{"compound": "rhombohedral SnSb₄", "space_group": "R3̄m", "method": "rev-vdW-DF2", "mass density [g/cm³]": 6.83, "electronic density of states at the Fermi level N(EF) [per eV per atom]": 0.51}
{"compound": "Ba3TaAs3O", "space_group": "Pnma", "method": "r2SCAN+rVV10", "average volume per atom [Å³ per atom]": 32}
{"compound": "rhombohedral LiNbS₂", "space_group": "R3m", "method": "r2SCAN+rVV10", "mass density [g/cm³]": 4.34, "energy above the lowest-energy combination of other phases [meV per atom]": 14, "atomisation energy per atom [eV per atom]": 5.15}
{"compound": "orthorhombic Cu₂SiSe₃", "space_group": "Cmc2₁", "system": "nonmagnetic calculation", "method": "r²SCAN", "ΔHf [eV per atom]": -0.3}
{"compound": "monoclinic RbGaAl₂Te₅", "space_group": "Cm", "method": "r2SCAN+rVV10", "remark": "without LO-TO splitting", "highest phonon wavenumber at q = 0 (without LO–TO splitting) [cm⁻¹]": 372}
{"compound": "BaPdS2", "space_group": "Cmcm", "method": "r2SCAN+rVV10 with independent particles and HSE06's gap, at long wavelengths", "long-wavelength birefringence in the independent-particle approximation": 0.413, "static refractive index in the independent-particle approximation": 2.62}
{"compound": "orthorhombic TlOCN", "space_group": "Ima2", "method": "r²SCAN", "electron effective mass m* [m₀]": 0.58}
{"compound": "monoclinic K₂TiS₃", "space_group": "C2/c", "method": "HSE06, on the structure from r2SCAN+rVV10, of the electrons alone, at long wavelengths", "refractive index n (HSE06)": 2.118, "optical birefringence from the HSE06 hybrid functional": 0.527}
{"compound": "trigonal Pt₃In₅Bi", "space_group": "P3m1", "method": "r2SCAN+rVV10, for the best-conducting or the mean polarisation", "ħω_p of the lowest plasmon (most conductive polarisation or polarisation average) [eV]": 13.17}
{"compound": "tetragonal LuOBr", "space_group": "P4/nmm", "method": "r²SCAN", "electron DOS mass [m₀]": 0.65, "effective electron mass mn* in the direction of lowest mass [m₀]": 0.41, "largest principal value of the conduction-band effective mass tensor [m₀]": 1.45, "interband spacing to the next-higher band at the electron band edge [eV]": 0.25, "valence-band DOS effective mass [m₀]": 1.92, "effective hole mass mh* along the direction of smallest mass [m₀]": 1.19}
{"compound": "ZnBeI4", "space_group": "I-4", "system": "temperature: 300, bands: hse06, carriers: holes, doping: 19", "method": "strained cells' levels (r2SCAN, without spin-orbit coupling)", "deformation potential E_def of the valence band [eV]": 1.9}
{"compound": "tetragonal Ba₂NiTiO₅", "space_group": "P4/mmm", "system": "start: r²SCAN", "method": "G₀W₀@r2SCAN", "smallest direct quasiparticle gap from G0W0 on top of r2SCAN [eV]": 2.05, "offset of the smallest direct gap above the band gap in G0W0 starting from r2SCAN [eV]": 0.00}